the polar Pca2₁ phase of ZrO₂ with 6.25 cat.% Ge (in-plane lattice fixed to the polar phase's (001) plane at -3% biaxial strain, most stable orientation of this phase, one Zr₃₀Ge₂O₆₄ special quasirandom structure) was studied in LDA (remark: not checked against measurements), where its shortest edge of the pseudocubic cell equals 4.848 Å, its middle edge of the pseudocubic cell equals 5.071 Å and its longest edge of the pseudocubic cell equals 5.277 Å. Within transition-state theory on HSE06-D3(BJ)//r2SCAN+rVV10, the reaction O-H* + HfCl4 → O-HfCl3* + HCl at a full inhibitor layer of acetic acid (bound by AcOH + OH* → C2H3O2* + H2O; 3.4 per nm²), less one molecule per cell, on amorphous SiO₂ with 4.1×10¹⁴ OH/cm² (1.45 nm² slab cell, gas phase at 10 Pa) (remark: not checked against measurements; one patch of a glass that a learned potential made; the slab has a lower form; with estimated vibrations) is found to have a Arrhenius activation energy of the reaction from the adsorbed state (250 °C) of 0.78 eV, a log10 of the rate constant of the reaction from the adsorbed state in s⁻¹ (250 °C) of 5.6, a log10 of the reverse rate constant in s⁻¹ (250 °C) of 10.0 and a log10 of the reaction probability per collision (250 °C) of -0.4. Within B2GP-PLYP-D3(BJ)//ωB97X-D3(BJ), the gas-phase dissociative electron attachment e⁻ + Si(CH2Ph)(OMe)3 → Si(OMe)3 + CH2Ph⁻ (remark: not checked against measurements) is found to have a thermochemical threshold energy at 0 K of 2.76 eV. OH_ads on molybdenum (321) was studied in optB88-vdW//rev-vdW-DF2 (remark: the same calculation in rev-vdW-DF2 missed its lab check), where its formation energy (against H2O(g) and H2(g)) equals -1.86 eV. the splitting of surface-bound SiHCl₃ into adsorbed SiCl₃ and one hydrogen adatom on the silicon-terminated (111) face of C54-structure TiSi₂ precovered with 8.8 extra silicon atoms per square nanometer (supercell area of 1.36 nm²) was studied in rev-vdW-DF2, where its Si-H distance in the transition state (breaking bond) equals 1.77 Å, its magnitude of the transition state's imaginary frequency (rigid slab) equals 113 cm-1, its net Bader charge on the adsorbate in the transition state equals -0.49 e and its zero-point correction to the forward barrier equals -0.11 eV. Within LAK on r2SCAN geometries, an H atom (of a hydroxyl; nearest O at 0.988 and 1.91 Å; its O has Ga at 1.99 Å (which has 4 O), In at 2.24 Å (6 O), In at 2.25 Å (6 O)) at interstitial H (charge +1; as a hydroxyl; nearest metals In at 2.6 Å, Ga at 2.6 Å, In at 2.7 Å, Ga at 2.7 Å and Ga at 3.0 Å) in non-crystalline In–Ga–Zn oxide with [In]:[Ga]:[Zn] = 2:2:1 (remark: such values missed their lab check, which had only other elements; a learned potential made the glass) is found to have a quadrupole coupling C_Q of ²H of 0.230 MHz and a field-gradient asymmetry η of 0.05. Mn(Si) in 4H-silicon carbide (4H polytype, charge -2, spin 5/2, on the hexagonal site of Si, about C3v symmetry, nucleus: Si with 4 C at 1.82 to 1.90 Å, 3.08 Å from the atom with the most spin, mean of 9 alike) was studied in r2SCAN on HSE06 geometries, where its net spin on the atom (in its Voronoi cell) equals 0.027 electrons. Within DD-PBE0 on HSE06 geometries, Cd(Si) in diamond cubic silicon in Fd-3m, cubic (charge +1, spin 3/2, about Td symmetry, nucleus: Si with 4 Si at 2.35 to 2.36 Å, 5.97 Å from the atom with the most spin, mean of 12 alike) (remark: the isotropic part lacks core polarization) is found to have an isotropic ²⁹Si hyperfine coupling a of -3.92 MHz and an axial ²⁹Si hyperfine coupling b (A∥ = a + 2b) of -1.64 MHz. Within r2SCAN + T-matrix and Boltzmann transport, Tiᵢ in cubic diamond (carbon) (uncharged) (remark: this method missed its lab check; rough, as it's largely extrapolated to long waves) is found to have a lattice thermal conductivity at 300 K (1e21 defects/cm³) of 168 W/(m K). Within HSE06-D3//r2SCAN+rVV10, adsorbed Mo(CO)₆ on amorphous HfO₂ at an OH coverage of 6.7 groups per nm² (adsorbed as the whole molecule, 0.84 per square nanometre) (remark: not checked against measurements; one small patch, and a learned potential made the glass) is found to have an adsorption energy (negative if bound) of -0.98 eV. Within ωB97X-D3(BJ), gaseous Mo(PMe3)⁺ (sextet, cation of: (trimethylphosphine)molybdenum) is found to have a Mo-P distance of 2.494 Å. Within RPBE//r2SCAN+rVV10, the reaction PH3(g) → PH2* + H* (dissociative adsorption) at the two atoms of one dimer (bare Si and bare Si) on clean Si(001)-(2×1) with one Sb atom in the nearest equivalent top-layer site not bonded to the reaction site (2.36 nm² supercell) (remark: not checked against measurements; the adsorbed state is at another site) is found to have an adsorption energy before reaction (negative if bound) of -0.71 eV.